Task: estimate the r2SCAN result for missing oxygen atom in a low-density amorphous InGaZnO4 network of 4.75 g/cm³ (168-atom sample no. 6, Fermi level at the conduction band minimum, against ½O2) (remark: a learned potential made the glass; not checked against measurements).
Answer: min. E_f over sites (charge state +2) 2.57 eV and min. E_f over sites (charge state 0) 2.61 eV

Q: What does transition-state theory on RPBE with r2SCAN+rVV10's prefactor give for Ir/Ir(111), single adatom at an A-type step (remark: the same calculation in r2SCAN+rVV10 missed its lab check on barriers; the prefactor is assumed, and may be tenfold off)?
A: The kex,down per path (T = 25 °C) is 140000 s⁻¹, the kex,down per path (T = 100 °C) is 3.9e+06 s⁻¹, the kex,down per path (T = 250 °C) is 1.8e+08 s⁻¹ and the kex,down per path (T = 400 °C) is 1.5e+09 s⁻¹.

Task: estimate the transition-state theory on PBEsol result for a single Rh adatom at an A step (with a square microfacet) of Rh(111) (remark: the same calculation in r2SCAN+rVV10 missed its lab check on barriers).
Answer: terrace hopping rate per path at 25 °C 3.1e+09 s⁻¹, terrace hopping rate per path at 100 °C 1.2e+10 s⁻¹ and terrace hopping rate per path at 250 °C 5.3e+10 s⁻¹

Q: What does LC-ωPBE-D3(BJ)/SMD//B3LYP-D4 give for the aqueous cleavage of the Si-O bond of Si(CH=CH2)(OH)2-OSiH3 (a cluster model of a low-k film or a silane's monolayer) by HF (3 further explicit waters, etchant at 1 mol/L, associative path) (remark: this method missed its lab check)?
A: The Gibbs energy of activation at 25 °C taken as the largest increase from the reactants or any preceding minimum is 54.4 kJ/mol and the log10 of the Eyring rate constant per bond (s⁻¹) at 25 °C and 1 M etchant is 3.3.

Q: What does r2SCAN+rVV10 give for a surface Al atom (bonded to F and 4 O, and to O of the adsorbate; 1.8 Å below the adsorbate-free surface's top heavy atom) beside intact adsorbed MeOH on amorphous Al2O3 surface at a coverage of 7.2 F atoms per nm² (coverage 0.90 per nm²) (remark: one small patch, and a learned potential made the glass; the surface is metastable, as it has a lower form)?
A: The length of the Al–F bond is 1.82 Å, the shortest Al-O bond distance is 1.84 Å, the max. Al-O bond distance is 2.09 Å and the Al–O bond length to the adsorbate is 1.93 Å.

Task: estimate the ωB97M-V//ωB97X-D3(BJ) result for the gas-phase dissociative electron attachment e⁻ + BBr2 → BBr + Br⁻ (remark: not checked against measurements).
Answer: thermochemical threshold at 0 K -0.61 eV

Q: What does RPBE//r2SCAN+rVV10 give for the etch reaction LaF3(s) + CH3COOH(g) → LaF2(CH3COO)(g) + HF(g) of periodic bulk crystal of LaF3 (space group P-3c1) (remark: only r2SCAN+rVV10 has a lab check's verdict)?
A: The overall ΔE per removed atom is 2.33 eV.

Task: estimate the r2SCAN result for a fluorine atom occupying an oxygen lattice site in sinoite (Si2N2O) (charge +1).
Answer: average Bader charge of 2 Si atoms 1.8 Å from the defect center 3.10 e, average Bader charge of 4 N atoms 2.7 Å from the defect center -2.30 e, average Bader charge of 2 N atoms 2.8 Å from the defect center -2.29 e, average Bader charge of 2 O atoms 3.3 Å from the defect center -1.64 e, average Bader charge of 2 Si atoms 3.4 Å from the defect center 3.13 e and average Bader charge of 2 N atoms 3.6 Å from the defect center -2.31 e

Task: estimate the r2SCAN+rVV10//rev-vdW-DF2 result for the reaction AlCpI2* → AlI2* + (Cp)* on Al/Ni-terminated NiAl(110) (remark: the same calculation in rev-vdW-DF2 missed its lab check).
Answer: reaction barrier measured from the adsorbed reactant 0.06 eV and apparent activation barrier, referenced to the gas-phase reactant -1.91 eV

Q: What does r2SCAN with a full core hole give for an O atom (of a hydroxyl; neighbours In at 2.13 Å (which has 6 O), Ga at 2.20 Å (5 O), In at 2.25 Å (5 O); H at 0.972 Å; 0.97 Å from the defect) at interstitial H (charge +1; as a hydroxyl; nearest metals In at 2.8 Å, Ga at 2.9 Å, In at 2.9 Å, In at 3.1 Å and In at 3.1 Å) in amorphous oxide of In and Ga in the atomic ratio 3:1 (1 eV broadening, energy scale calibrated to ZnO's measured peak) (remark: such values missed their lab check; a learned potential made the glass; includes a lasting rearrangement of the glass)?
A: The O K-edge absorption onset at a cross section of 0.25 Mb is 533.77 eV, the center of mass of the O K-edge XAS spectrum between 528 and 548 eV is 539.19 eV, the position of the 1st of 3 absorption peaks at the O K edge is 536.3 eV, the energy position of oxygen K-edge XANES peak 2 of 3 is 538.7 eV and the energy position of peak 3 of 3 in the O K-edge absorption spectrum is 541.6 eV.

Task: estimate the LDA result for ZrO2:Y (Pca2₁, Y on 6.25% of cation sites, 1.56% of O sites vacant for charge balance), dopants filling adjacent (010) cation planes in turn (stress-free, Zr30Y2O63 cell, single domain, axis 1 the long one and 3 along the polarization as counted from fluorite) (remark: not checked against measurements).
Answer: C11 383 GPa, C22 379 GPa, C33 363 GPa, C23 128 GPa, C13 127 GPa and C12 160 GPa

Task: estimate the B2GP-PLYP-D3(BJ)//ωB97X-D3(BJ) result for the gas-phase dissociative ionization e⁻ + PCl2(OSiMe3) → PCl(OSiMe3)⁺ + Cl + 2 e⁻ (remark: not checked against measurements).
Answer: thermochemical threshold at 0 K 10.52 eV

Q: What does r2SCAN give for Pca2_1 ZrO2:Sc with 6.25% Sc on the cation sublattice and 1.56% compensating plus 1.56% uncompensated V_O on the O sublattice (stress-free, one quasi-random Zr30Sc2O62 cell) (remark: not checked against measurements)?
A: The average clamped static dielectric constant is 26.0, the mean optical dielectric constant is 5.18, the εaa(0) at fixed strain, a being the long axis is 21.6, the constant-strain static dielectric constant, b-axis component is 27.2 and the static dielectric constant parallel to the polarization axis c at constant strain is 29.0.

Q: What does HSE06 give for a Si atom (bonded to 4 Si at 2.31 to 2.34 Å; 4.4 Å from the defect's centre; 7.7 Å into the Si from the interface) at interstitial H (charge -1; 9.0 Å into the Si from the interface) in a stack of SiO2 on (001)-oriented Si with 1.5% compressive biaxial strain applied (remark: one small model of the interface)?
A: The IAO partial charge on Si in the ground state is -0.01 e.

Q: What does LAK + Boltzmann transport with a constant mean free path give for Ir2CaB2 (space group Fddd) (r2SCAN structure, axes a < b < c) (remark: not checked against measurements)?
A: The three-axis average of the transverse orbital MR at a field-mean free path product of 100 T nm is 1.5 %, the three-axis average of the transverse orbital MR at a field-mean free path product of 1000 T nm is 52 %, the orbital Δρ/ρ (B ∥ I, three-axis average, Bℓ = 100 T nm) is 0.77 % and the orbital Δρ/ρ (B ∥ I, three-axis average, Bℓ = 1000 T nm) is 14 %.

Q: What does r2SCAN give for an O atom (bonded to 3 In and 1 Ga at 1.89 to 2.33 Å) in amorphous In-Ga-Zn oxide (In:Ga:Zn = 10:1:1) (defect-free, quenched sample 3) (remark: such values missed their lab check; a learned potential made the glass)?
A: The C_Q(¹⁷O) is 3.86 MHz and the EFG asymmetry parameter η is 0.27.